Relaxed structures from a DFT study of randomly placed Sn atoms on Al sites in CuAl2 (I4/mcm); 11.9 per 100 lattice sites, or 18% of the Al sites

They can include metastable forms, forms that only their symmetry keeps from distorting, and reference structures, such as a clean host or a free molecule. Many lattices were held, and may come from another functional. Learned potentials proposed many of the starting structures, and made any amorphous part.

A periodic cell (115 Al, 70 Cu and 25 Sn atoms), relaxed in PBEsol with the lattice free:
210
Lattice="-12.211 -6.0848 5.0137 -6.1201 12.2323 -4.9722 -3.0002 -9.1411 -12.424" pbc="T T T"
Cu -9.086 3.078 -16.125
Al -10.207 1.042 -14.856
Sn -8.186 -0.889 -14.836
Cu -9.108 -3.016 -13.588
Cu -12.175 0.021 -13.63
Cu -9.108 2.982 -13.649
Sn -3.916 -6.953 -12.483
Al -13.116 -2.034 -12.467
Sn -14.341 -5.173 -12.428
Al -11.191 -4.008 -12.393
Al -5.104 -3.953 -12.417
Sn -17.394 -3.876 -12.396
Al -19.356 -1.913 -12.397
Al -10.127 -0.938 -12.382
Sn -16.076 -0.8 -12.413
Al -14.102 1.171 -12.355
Al -8.121 -5.062 -12.345
Al -7.019 -2.065 -12.341
Al -8.179 0.965 -12.342
Al -11.218 2.074 -12.344
Cu -9.081 -3.038 -11.155
Cu -6.081 0.031 -11.168
Cu -12.208 0.064 -11.151
Cu -9.197 -9.138 -11.144
Cu -18.219 -6.104 -11.125
Cu -12.152 -6.094 -11.14
Cu -6.091 -5.966 -11.137
Cu -15.154 -2.966 -11.112
Cu -9.17 3.052 -11.141
Al -10.047 -11.265 -9.97
Sn -13.086 -10.037 -9.963
Sn -11.306 -2.146 -9.953
Al -8.121 -0.944 -9.997
Al -10.112 1.044 -9.968
Al -7.19 -10.298 -9.889
Al -17.247 -8.124 -9.884
Al -11.089 -8.046 -9.91
Al -14.275 -7.072 -9.922
Al -16.243 -5.068 -9.877
Al -10.087 -5.124 -9.939
Al -4.007 -5.026 -9.911
Al -13.239 -4.111 -9.887
Al -7.015 -3.957 -9.893
Al -17.284 -1.959 -9.875
Al -5.079 -2.049 -9.909
Al -14.283 -0.875 -9.861
Al -7.115 2.047 -9.937
Al -13.17 2.143 -9.886
Al -11.251 4.05 -9.886
Sn -5.216 -8.277 -9.842
Al -8.198 -7.009 -9.849
Al -19.213 -3.936 -9.845
Al -16.182 1.063 -9.803
Al -8.174 5.183 -9.848
Cu -12.21 -12.244 -8.692
Cu -9.066 -9.109 -8.674
Cu -12.132 -6.124 -8.665
Cu -6.127 -6.016 -8.665
Cu -9.059 -3.087 -8.69
Cu -15.27 -2.949 -8.667
Cu -6.119 -0.054 -8.704
Cu -18.264 0.135 -8.663
Cu -12.238 0.105 -8.683
Cu -15.238 3.137 -8.664
Cu -9.152 3.093 -8.695
Cu -6.043 6.08 -8.68
Cu -15.252 -9.118 -8.628
Cu -18.245 -6.025 -8.623
Sn -14.356 -5.202 -7.456
Al -7.005 -2.093 -7.459
Al -13.199 -2.015 -7.475
Al -4.016 -0.992 -7.453
Al -16.17 -0.848 -7.473
Sn -9.975 -0.831 -7.505
Al -14.258 1.108 -7.476
Al -8.067 1.123 -7.475
Sn -5.181 2.139 -7.504
Al -17.291 2.187 -7.464
Al -11.243 2.188 -7.528
Al -13.221 4.113 -7.481
Al -7.182 4.173 -7.467
Al -10.122 5.187 -7.517
Al -14.185 -11.091 -7.357
Sn -11.222 -9.986 -7.352
Al -13.248 -8.078 -7.356
Al -7.068 -8.148 -7.36
Al -16.355 -7.185 -7.377
Al -10.041 -7.022 -7.392
Sn -3.903 -6.934 -7.368
Al -8.134 -5.112 -7.432
Al -17.276 -4.06 -7.387
Al -11.115 -4.111 -7.445
Al -5.115 -3.979 -7.424
Sn -19.18 -2.07 -7.389
Al -8.203 7.086 -7.448
Cu -9.133 9.158 -6.266
Cu -12.093 -6.155 -6.153
Cu -6.121 -6.068 -6.176
Cu -9.051 -3.108 -6.211
Cu -15.358 -2.979 -6.174
Cu -3.073 -3.025 -6.219
Cu -6.089 -0.039 -6.214
Cu -18.23 0.072 -6.169
Cu -12.2 0.175 -6.224
Cu -15.244 3.128 -6.197
Cu -9.099 3.077 -6.225
Cu -12.226 6.192 -6.246
Cu -6.107 6.184 -6.222
Cu -12.206 -12.176 -6.147
Cu -15.231 -9.108 -6.139
Cu -9.066 -9.097 -6.14
Al -5.124 -2.091 -4.997
Sn -11.162 -2.02 -4.962
Al -8.079 -1.027 -4.982
Al -2.06 -0.96 -5.006
Al -3.96 0.918 -4.982
Al -10.096 1.026 -4.986
Al -16.285 1.15 -4.958
Al -7.155 1.979 -4.981
Sn -11.296 4.027 -5.003
Sn -5.132 4.017 -4.963
Al -14.335 5.214 -4.992
Al -8.21 5.202 -4.989
Al -10.138 7.095 -4.993
Al -7.246 8.067 -4.99
Al -14.219 -13.103 -4.937
Al -13.174 -10.062 -4.869
Al -11.175 -8.148 -4.861
Al -8.128 -7.063 -4.933
Al -16.246 -5.159 -4.908
Al -10.028 -5.178 -4.917
Al -4.043 -5.092 -4.929
Sn -13.191 -4.062 -4.868
Al -7.038 -4.032 -4.946
Al -17.367 -2.032 -4.905
Sn -14.363 -0.817 -4.929
Al -13.275 2.101 -4.939
Sn -19.229 2.198 -4.893
Al -14.26 -7.1 -4.845
Cu -6.034 -0.02 -3.761
Cu -15.249 -9.114 -3.656
Cu -12.139 -6.132 -3.654
Cu -6.076 -6.109 -3.727
Cu -9.092 -3.086 -3.705
Cu -3.095 -3.031 -3.739
Cu -12.162 0.107 -3.677
Cu -2.983 3.028 -3.723
Cu -15.276 3.121 -3.712
Cu -9.164 3.106 -3.724
Cu -12.246 6.179 -3.733
Cu -6.124 6.169 -3.712
Cu -9.128 9.161 -3.722
Cu -15.253 -2.992 -3.649
Al -7.05 -2.145 -2.56
Al -3.992 -0.983 -2.585
Al -2.062 0.948 -2.609
Al -16.262 5.191 -2.554
Al -14.326 7.109 -2.559
Al -14.134 -11.052 -2.477
Al -13.168 -8.13 -2.463
Al -10.082 -7.047 -2.452
Al -8.154 -5.127 -2.513
Al -5.103 -4.065 -2.545
Al -1.013 -2.034 -2.531
Sn -8.306 0.85 -2.493
Al -4.993 1.961 -2.55
Al -17.293 2.089 -2.457
Al -11.292 2.109 -2.463
Al -13.251 4.086 -2.539
Al -10.117 5.206 -2.488
Al -11.172 8.154 -2.508
Al -14.278 -5.179 -2.353
Al -11.17 -4.063 -2.387
Al -10.244 -1.104 -2.357
Al -16.165 -0.845 -2.411
Al -14.234 1.077 -2.435
Sn -6.991 3.963 -2.395
Al -3.949 5.202 -2.418
Al -8.219 7.112 -2.438
Al -13.132 -2.069 -2.323
Cu -6.15 -0.013 -1.279
Cu -3.098 3.149 -1.267
Cu -12.19 6.156 -1.291
Cu -12.185 -6.098 -1.213
Cu -9.132 -3.057 -1.236
Cu -15.148 -3.042 -1.191
Cu -12.202 0.019 -1.204
Cu -15.246 3.05 -1.238
Cu -9.195 3.055 -1.21
Sn -5.215 -2.197 -0.064
Al -11.117 -8.059 -0.007
Al -10.14 -5.109 0.014
Al -7.2 -4.142 -0.018
Al -13.149 -4.033 0.04
Al -11.256 -2.11 0.018
Al -2.033 -1.065 -0.049
Al -14.249 -0.964 0.042
Al -8.211 -0.995 -0.006
Al -16.172 0.952 0.007
Al -10.158 0.972 0.03
Sn -4.038 0.958 -0.009
Al -13.299 1.957 0.042
Sn -17.462 3.971 -0.047
Al -7.093 2.095 0.102
Cu -12.211 -6.103 1.241
Cu -9.13 -3.079 1.234
Cu -12.255 0.03 1.267
Al -11.227 -4.04 2.417
Al -13.205 -2.019 2.481
Cu -12.225 -6.067 3.704

A periodic cell (115 Al, 70 Cu and 25 Sn atoms), relaxed in PBEsol with the lattice free:
210
Lattice="-3.0546 -3.0559 -12.5066 -3.0275 -15.2278 2.4813 -15.1951 3.057 2.4818" pbc="T T T"
Cu -6.056 -6.102 -11.28
Cu -9.06 -3.093 -11.265
Cu -3.075 -3.076 -11.228
Al -8.147 -13.135 -10.055
Al -7.078 -10.104 -10.101
Al -5.099 -8.098 -10.082
Al -8.071 -7.102 -10.056
Al -7.111 -16.339 -10.046
Sn -5.215 -14.347 -10.045
Al -10.037 -11.197 -10.022
Al -10.022 -5.224 -9.987
Al -4.041 -5.089 -10.004
Al -13.356 -4.187 -10.016
Al -7.021 -4.109 -10.018
Sn -11.281 -2.179 -10.043
Al -5.026 -2.067 -9.991
Al -14.208 -1.092 -10.023
Sn -11.201 -8.216 -9.935
Cu -9.018 -15.21 -8.767
Cu -6.124 -12.177 -8.795
Cu -12.065 -12.105 -8.764
Cu -9.035 -9.153 -8.76
Cu -15.13 -9.089 -8.837
Cu -6.058 -6.098 -8.767
Cu -18.29 -6.038 -8.823
Cu -9.079 -3.161 -8.787
Cu -15.288 -3.07 -8.759
Cu -12.198 -6.053 -8.736
Cu -3.035 -3.046 -8.729
Al -11.136 -16.224 -7.566
Al -10.009 -13.11 -7.575
Sn -5.268 -9.97 -7.598
Al -19.361 -7.985 -7.629
Al -3.956 -6.965 -7.56
Sn -19.149 -14.369 -7.526
Al -13.137 -14.246 -7.516
Al -7.05 -14.229 -7.5
Al -16.245 -13.245 -7.5
Al -8.165 -11.194 -7.541
Al -11.103 -10.11 -7.476
Sn -17.329 -10.044 -7.528
Al -7.221 -7.962 -7.518
Sn -16.072 -6.916 -7.545
Al -8.146 -5.181 -7.522
Al -14.127 -5.014 -7.453
Al -11.068 -4.196 -7.492
Al -4.937 -4.168 -7.501
Al -17.322 -3.938 -7.53
Sn -6.903 -2.223 -7.52
Al -16.232 -1.005 -7.46
Al -5.131 -16.22 -7.4
Sn -14.264 -11.236 -7.45
Al -13.07 -8.154 -7.441
Al -10.092 -7.065 -7.442
Sn -13.135 -2.138 -7.413
Sn -10.1 -0.991 -7.435
Cu -9.018 -15.224 -6.315
Cu -15.248 -15.125 -6.259
Cu -6.112 -12.208 -6.268
Cu -12.107 -12.129 -6.271
Cu -9.102 -9.103 -6.266
Cu -18.251 -5.959 -6.293
Cu -6.09 -6.042 -6.266
Cu -18.198 -12.213 -6.204
Cu -15.092 -9.08 -6.199
Cu -12.162 -6.1 -6.242
Cu -15.286 -3.061 -6.218
Cu -9.136 -3.149 -6.235
Cu -3.035 -3.033 -6.244
Cu -12.222 0.066 -6.187
Sn -11.113 -14.2 -5.065
Al -8.086 -13.158 -5.073
Al -10.089 -11.115 -5.055
Al -6.976 -16.204 -5.02
Al -14.269 -13.125 -4.959
Al -19.363 -10.275 -4.969
Al -7.214 -10.234 -5.012
Sn -17.342 -8.211 -4.958
Sn -5.2 -8.205 -4.951
Al -11.164 -8.131 -5.028
Al -8.2 -7.035 -4.988
Al -16.153 -5.059 -4.957
Al -10.119 -5.132 -4.993
Al -3.981 -5.108 -5.035
Al -13.185 -4.102 -4.976
Al -7.081 -4.064 -5.01
Al -5.047 -2.076 -5.018
Al -17.231 -1.998 -4.98
Al -8.128 -1.041 -4.977
Al -14.317 -0.904 -4.964
Al -16.204 1.007 -4.989
Al -5.12 -14.293 -4.949
Al -17.291 -14.237 -4.921
Sn -3.945 -11.337 -4.877
Al -16.167 -11.243 -4.906
Al -13.078 -10.043 -4.94
Al -14.183 -7.041 -4.933
Al -11.194 -2.123 -4.94
Cu -8.993 -15.247 -3.767
Cu -12.216 -12.102 -3.777
Cu -9.14 -9.118 -3.77
Cu -12.16 -6.097 -3.768
Cu -6.129 -6.082 -3.751
Cu -18.165 -5.959 -3.758
Cu -9.116 -3.068 -3.772
Cu -15.237 -3.031 -3.759
Cu -2.981 -3.032 -3.775
Cu -12.163 0.041 -3.755
Cu -18.255 -12.181 -3.728
Cu -6.144 -12.212 -3.727
Cu -15.164 -9.14 -3.729
Cu -2.973 -9.115 -3.732
Al -10.127 -7.099 -2.583
Al -8.171 -5.161 -2.563
Al -11.12 -4.121 -2.577
Al -7.087 -2.075 -2.588
Al -3.928 -0.966 -2.579
Al -5.066 -16.233 -2.518
Al -6.955 -14.293 -2.512
Al -13.207 -14.188 -2.497
Al -16.202 -13.151 -2.475
Al -4.042 -13.227 -2.469
Sn -9.912 -12.978 -2.54
Al -14.258 -11.197 -2.531
Al -7.969 -10.985 -2.479
Al -17.138 -10.269 -2.469
Al -11.217 -10.029 -2.543
Al -13.152 -8.144 -2.523
Al -7.119 -8.117 -2.504
Al -16.107 -7.021 -2.454
Al -3.972 -7.03 -2.47
Al -14.239 -5.117 -2.524
Al -2.029 -5.086 -2.518
Al -17.251 -3.964 -2.501
Sn -5.122 -3.98 -2.5
Sn -13.094 -2.13 -2.499
Al -0.97 -2.068 -2.541
Al -10.193 -1.084 -2.532
Al -16.193 -0.959 -2.516
Al -14.252 0.993 -2.515
Al -5.16 -10.08 -2.419
Cu -9.026 -15.295 -1.301
Cu -18.245 -12.189 -1.257
Cu -6.081 -12.186 -1.265
Cu -12.222 -12.09 -1.315
Cu -15.226 -9.122 -1.28
Cu -9.147 -9.104 -1.277
Cu -3.108 -9.108 -1.304
Cu -12.22 -6.091 -1.315
Cu -6.089 -6.135 -1.254
Cu -9.116 -3.08 -1.315
Cu -15.241 -3.035 -1.266
Cu -2.981 -3.023 -1.264
Cu -6.005 -0.057 -1.307
Cu -12.16 0.035 -1.266
Sn -11.264 -14.307 -0.106
Al -5.038 -14.231 -0.077
Al -8.078 -13.169 -0.059
Al -14.302 -13.113 -0.057
Al -4.033 -11.194 -0.089
Al -10.09 -11.143 -0.095
Al -13.191 -10.112 -0.106
Al -11.243 -8.176 -0.128
Al -14.221 -7.067 -0.124
Al -2.096 -6.999 -0.087
Sn -10.038 -5.22 -0.074
Al -16.176 -5.051 -0.085
Al -13.2 2.015 -0.062
Al -16.199 -11.204 -0.024
Al -7.018 -10.078 -0.034
Al -17.286 -8.203 -0.025
Al -5.106 -8.148 -0.034
Al -8.01 -7.175 -0.034
Al -3.988 -5.103 0.02
Al -13.18 -4.042 -0.031
Al -7.012 -4.039 -0.011
Al -0.981 -4.035 -0.043
Al -11.244 -2.077 0.016
Al -5.062 -2.124 0.042
Al -1.9 -1.136 -0.009
Sn -8.206 -0.975 -0.03
Al -14.267 -0.935 0.008
Al -10.27 1.098 -0.042
Cu -18.227 -12.202 1.201
Cu -12.208 -12.192 1.173
Cu -5.971 -12.157 1.193
Cu -15.196 -9.184 1.17
Cu -3.096 -9.066 1.187
Cu -9.094 -9.046 1.19
Cu -12.211 -6.112 1.202
Cu -6.024 -6.099 1.213
Cu -15.211 -3.021 1.196
Cu -12.196 0.012 1.225
Cu -9.142 -3.038 1.264
Al -13.189 -8.099 2.341
Sn -16.101 -6.936 2.331
Al -10.122 -13.198 2.424
Al -14.278 -11.258 2.365
Al -17.298 -10.138 2.368
Sn -11.261 -10.064 2.422
Al -10.138 -7.106 2.44
Al -14.119 -4.944 2.406
Al -11.233 -3.959 2.44
Al -13.203 -1.997 2.413
Sn -6.891 -14.381 2.457
Sn -8.144 -11.231 2.458
Al -14.25 0.946 2.492
Cu -15.113 -9.204 3.647
Cu -18.255 -12.207 3.679
Cu -12.205 -12.187 3.714

A periodic cell (115 Al, 70 Cu and 25 Sn atoms), relaxed in PBEsol with the lattice free:
210
Lattice="12.226 -6.1149 0.0001 -3.0549 -9.1694 12.4074 -3.0478 -9.1545 -12.3946" pbc="T T T"
Cu -3.019 -9.2 -11.186
Al -0.95 -10.132 -10.076
Al 2.085 -11.318 -9.995
Al 7.067 -14.3 -9.928
Al 4.016 -13.216 -9.925
Cu 9.104 -15.257 -8.758
Cu 3.044 -15.287 -8.707
Cu 0.023 -12.332 -8.727
Cu 6.13 -12.249 -8.688
Cu 3.069 -9.049 -8.682
Al 7.017 -16.171 -7.591
Al 8.187 -13.17 -7.591
Al -0.921 -14.384 -7.451
Al 5.049 -14.235 -7.519
Al 2.089 -13.247 -7.487
Sn -2.094 -11.293 -7.504
Al 7.099 -10.106 -7.457
Sn -0.97 -8.156 -7.496
Al 4.003 -11.284 -7.42
Sn 1.069 -10.215 -7.445
Cu 6.093 -18.38 -6.21
Cu 9.089 -15.375 -6.198
Cu 3.001 -15.249 -6.235
Cu 0.027 -12.305 -6.182
Cu 6.027 -12.191 -6.249
Cu 3.107 -9.118 -6.192
Cu 0.039 -5.995 -6.198
Al 2.082 -17.359 -4.958
Al -0.987 -16.252 -5.018
Sn 5.066 -16.324 -4.976
Al 0.995 -14.285 -5.027
Sn 7.061 -14.283 -4.977
Al 3.98 -13.146 -4.985
Sn 8.14 -11.164 -4.958
Al 5.074 -10.172 -5.012
Al 7.068 -8.187 -5.024
Al 1.074 -8.072 -4.951
Al 3.968 -7.029 -5.049
Al 7.11 -20.459 -4.88
Al 8.295 -17.49 -4.855
Al -1.999 -13.3 -4.932
Al 2.11 -11.271 -4.912
Al -0.968 -10.201 -4.878
Sn -2.032 -7.076 -4.855
Al -0.878 -3.968 -4.855
Cu 6.168 -18.412 -3.708
Cu -3.039 -15.299 -3.727
Cu 3.067 -15.193 -3.725
Cu 0.012 -12.288 -3.72
Cu 6.041 -12.188 -3.663
Cu 3.05 -9.156 -3.742
Cu 9.26 -9.163 -3.686
Cu 0.073 -6.063 -3.653
Cu -2.968 -9.249 -3.646
Al 2.152 -19.27 -2.556
Sn 0.872 -16.09 -2.583
Al 5.155 -20.387 -2.511
Al -2.176 -17.368 -2.536
Al -5.104 -16.258 -2.534
Al -1.142 -14.152 -2.463
Al -4.021 -13.231 -2.481
Al 2.104 -13.154 -2.48
Al 4.028 -11.268 -2.45
Sn 0.899 -10.093 -2.455
Sn 5.226 -8.33 -2.507
Al 11.306 -8.205 -2.46
Sn 3.888 -5.23 -2.477
Al 4.059 -17.374 -2.428
Al 5.023 -14.151 -2.423
Al -2.101 -11.306 -2.406
Al 10.233 -11.205 -2.372
Al 1.965 -7.176 -2.411
Sn 8.327 -7.027 -2.441
Al 0.937 -4.014 -2.429
Sn 7.043 -16.169 -2.337
Al 8.263 -13.153 -2.264
Al 7.21 -10.267 -2.349
Al -1.023 -8.111 -2.328
Cu -3.117 -15.279 -1.256
Cu 3.069 -21.296 -1.223
Cu 0.01 -18.35 -1.217
Cu 6.122 -18.375 -1.214
Cu 3.122 -15.214 -1.231
Cu -0.019 -12.257 -1.208
Cu 6.132 -12.238 -1.191
Cu 3.054 -9.175 -1.19
Cu 9.213 -9.226 -1.198
Cu 0.01 -6.114 -1.176
Cu 6.091 -6.134 -1.165
Cu 2.959 -3.054 -1.194
Cu -2.981 -9.157 -1.148
Sn 5.232 -22.303 0
Al 7.199 -20.292 -0.007
Al 4.171 -19.368 0.01
Al -4.01 -17.386 -0.037
Sn 2.195 -17.411 0.011
Sn -0.932 -16.138 0.048
Al 1.094 -14.146 0.023
Al 4.032 -13.175 0.029
Al -2.099 -13.149 0.034
Al 8.248 -11.305 0.024
Al 5.093 -10.203 0.014
Al 7.1 -8.214 0.04
Al 10.188 -7.121 0.019
Al -0.936 -4.044 0.035
Al 0.948 -2.098 -0.014
Al 0.944 -20.462 0.067
Al -2.125 -19.314 0.085
Al 8.237 -17.376 0.093
Al 5.167 -16.217 0.052
Al 7.122 -14.284 0.103
Al 2.095 -11.272 0.055
Al -0.983 -10.139 0.083
Al 0.978 -8.18 0.104
Al -2.048 -7.101 0.091
Al 3.979 -7.096 0.088
Al 2.045 -5.16 0.061
Al 8.207 -5.169 0.122
Al 5.095 -4.08 0.117
Cu -3.118 -15.249 1.241
Cu -0.011 -12.193 1.245
Cu 9.234 -9.168 1.214
Cu 6.106 -6.149 1.248
Cu 3.033 -3.092 1.235
Cu 3.037 -21.395 1.251
Cu -0.068 -18.388 1.277
Cu 6.126 -18.33 1.256
Cu 3.052 -15.219 1.266
Cu 6.09 -12.277 1.25
Cu -3.049 -9.171 1.29
Cu 3.052 -9.194 1.251
Cu 0.002 -6.133 1.27
Al 7.097 -16.26 2.411
Al -5.124 -16.224 2.425
Al 5.133 -14.328 2.408
Al -4.03 -13.197 2.441
Al 3.935 -11.299 2.394
Al 10.165 -11.286 2.407
Sn 7.043 -10.079 2.416
Al 11.265 -8.214 2.367
Al 8.219 -7.045 2.424
Al 0.988 -4.084 2.405
Al 5.187 -20.399 2.534
Al -2.082 -17.316 2.462
Al 4.185 -17.216 2.493
Al -1.014 -14.208 2.481
Al 1.993 -13.22 2.474
Al 8.255 -13.205 2.474
Al -2.047 -11.248 2.457
Al 0.975 -10.141 2.456
Al -0.946 -8.212 2.482
Al 5.012 -8.094 2.46
Al 2.091 -7.112 2.484
Al 4.019 -5.187 2.474
Sn 2.173 -19.223 2.568
Al 0.93 -16.124 2.581
Cu 6.096 -18.334 3.725
Cu 3.029 -15.309 3.717
Cu -3.018 -15.202 3.694
Cu 6.139 -12.251 3.691
Cu -0.006 -12.189 3.716
Cu -2.961 -9.169 3.71
Cu 3.028 -9.172 3.705
Cu 9.178 -9.119 3.681
Cu 0.058 -6.19 3.701
Al 7.091 -20.398 4.892
Sn 7.043 -14.411 4.943
Sn 3.904 -13.102 4.932
Al -0.915 -10.112 4.949
Al 0.998 -8.194 4.93
Al 7.195 -8.058 4.863
Sn 8.332 -17.482 4.954
Al 2.083 -17.328 5.024
Al 5.008 -16.363 4.982
Al -0.938 -16.172 4.959
Al 0.942 -14.273 4.959
Al -1.93 -13.283 4.954
Al 8.25 -11.336 5.003
Al 1.929 -11.12 4.95
Sn 5.221 -10.02 5.011
Al -2.01 -7.152 4.953
Al 4.021 -7.088 4.971
Sn -1.036 -4.148 4.952
Cu 6.144 -18.275 6.225
Cu 3.018 -15.293 6.21
Cu -0.013 -12.194 6.2
Cu 6.156 -12.227 6.235
Cu -2.969 -9.152 6.223
Cu 2.998 -9.153 6.204
Cu 0.038 -6.196 6.207
Al 5.163 -14.341 7.408
Al -1.014 -14.247 7.427
Al 2.022 -13.177 7.37
Al 0.925 -10.097 7.374
Al -0.974 -8.192 7.447
Al 7.16 -16.274 7.497
Al 8.253 -13.193 7.452
Al -2.03 -11.189 7.477
Al 4.022 -11.227 7.451
Al 7.122 -10.189 7.479
Cu 3.041 -15.274 8.624
Cu 3.047 -9.149 8.646
Cu -0.089 -12.202 8.662
Cu 6.169 -12.222 8.661
Cu -3.046 -9.159 8.672
Al 7.225 -14.2 9.866
Sn 1.977 -11.183 9.924
Al -1.038 -10.157 9.935
Sn 4.048 -13.179 9.952
Cu -3.049 -9.216 11.131
